Calculated properties

compound	symmetry	case	theory	remark	theoretical bandgap [eV]
C3 Ge3 Pb2	P-6m2, no. 187	-	r2SCAN	-	0.0
Ba1 Fe1 O6 Rh1	P312, no. 149	at 1.5 GPa	HSE06	doubtful	1.6
C3H3BrN2O3	P21/m, no. 11	+1% biaxial strain in the (100) plane, other dimensions held	HSE06+D3	-	4.3
Pd1 Sn3	Cmce, no. 64	+0.5% biaxial strain in the (001) plane	PBEsol	-	0.0